Al(CH3)Cl on Cu(111)
functional: rev-vdW-DF2
shortest bond from adsorbate Al to surface Cu: 2.48 Å
shortest bond from adsorbate Cl to surface Cu: 2.52 Å
Al-C bond length within the adsorbate: 1.95 Å
C-H bond length within the adsorbate: 1.10 Å
Al-Cl bond length within the adsorbate: 2.25 Å